DFT results

- C15H14O5S (P-1, No. 2): r2SCAN+rVV10 Vzz(S) 8.46 ×10²¹ V/m², asymmetry parameter of the electric field gradient at S 0.20, absolute value of the nuclear quadrupole coupling constant of sulfur 14.2 MHz, highest pure quadrupole resonance frequency of sulfur 7.15 MHz
- IrInBa2O6 (Fm-3m, No. 225): r2SCAN Vzz(Ba) 0.00 ×10²¹ V/m², Vzz(In) 0.00 ×10²¹ V/m², Vzz(Ir) 0.00 ×10²¹ V/m², Vzz(O) 11.2 ×10²¹ V/m², asymmetry parameter of the electric field gradient at O 0.00, absolute value of the nuclear quadrupole coupling constant of oxygen 6.92 MHz
- C20H40N4P2 (P-1, No. 2): r2SCAN+rVV10 Vzz(P) -12.8 ×10²¹ V/m², asymmetry parameter of the electric field gradient at P 0.87
- NASICON-type Zr2Na4Si3O12: r2SCAN Vzz(Zr) 3.99 ×10²¹ V/m², asymmetry parameter of the electric field gradient at Zr 0.00, absolute value of the nuclear quadrupole coupling constant of zirconium 17.0 MHz, highest pure quadrupole resonance frequency of zirconium 5.09 MHz, Vzz(Si) 0.88 ×10²¹ V/m², asymmetry parameter of the electric field gradient at Si 0.53
- Ga4Mg2Y (C2/c, No. 15): r2SCAN Vzz(Y) -2.18 ×10²¹ V/m², asymmetry parameter of the electric field gradient at Y 0.58, Vzz(Mg) 1.18 ×10²¹ V/m², asymmetry parameter of the electric field gradient at Mg 0.14, absolute value of the nuclear quadrupole coupling constant of magnesium 5.69 MHz, highest pure quadrupole resonance frequency of magnesium 1.70 MHz
- BiAg2Rb4Sb (Amm2, No. 38): r2SCAN+rVV10 Vzz(Ag) -19.2 ×10²¹ V/m², asymmetry parameter of the electric field gradient at Ag 0.07, Vzz(Bi) -22.4 ×10²¹ V/m², asymmetry parameter of the electric field gradient at Bi 0.80, absolute value of the nuclear quadrupole coupling constant of bismuth 228 MHz, highest pure quadrupole resonance frequency of bismuth 36.0 MHz
- (H3O)4(SO4)2·9H2O (Cm, No. 8): r2SCAN+rVV10 Vzz(S) 1.19 ×10²¹ V/m², asymmetry parameter of the electric field gradient at S 0.97, absolute value of the nuclear quadrupole coupling constant of sulfur 2.00 MHz, highest pure quadrupole resonance frequency of sulfur 1.14 MHz
- FeBaP2O7 (P2_1/c, No. 14): r2SCAN+U Vzz(Ba) -8.30 ×10²¹ V/m², asymmetry parameter of the electric field gradient at Ba 0.73, absolute value of the nuclear quadrupole coupling constant of barium 47.4 MHz, highest pure quadrupole resonance frequency of barium 25.7 MHz, Vzz(Fe) 12.0 ×10²¹ V/m², asymmetry parameter of the electric field gradient at Fe 0.81
- C6H9ClINO (P2_1/c, No. 14): r2SCAN+rVV10 Vzz(O) -14.0 ×10²¹ V/m², asymmetry parameter of the electric field gradient at O 0.76, absolute value of the nuclear quadrupole coupling constant of oxygen 8.68 MHz, highest pure quadrupole resonance frequency of oxygen 2.39 MHz, Vzz(N) 2.81 ×10²¹ V/m², asymmetry parameter of the electric field gradient at N 0.64
- Mo2O8P (P2_12_12_1, No. 19): r2SCAN+U Vzz(P) 0.61 ×10²¹ V/m², asymmetry parameter of the electric field gradient at P 0.81
- AgLaSrSe3 (Cmcm, No. 63): r2SCAN+rVV10 Vzz(Ag) 2.93 ×10²¹ V/m², asymmetry parameter of the electric field gradient at Ag 0.42, Vzz(Sr) -3.13 ×10²¹ V/m², asymmetry parameter of the electric field gradient at Sr 0.32, absolute value of the nuclear quadrupole coupling constant of strontium 23.1 MHz, highest pure quadrupole resonance frequency of strontium 3.81 MHz
- PdSc3O6 (R-3): r2SCAN Vzz(Sc) 3.08 ×10²¹ V/m², asymmetry parameter of the electric field gradient at Sc 0.29, absolute value of the nuclear quadrupole coupling constant of scandium 16.4 MHz, highest pure quadrupole resonance frequency of scandium 3.48 MHz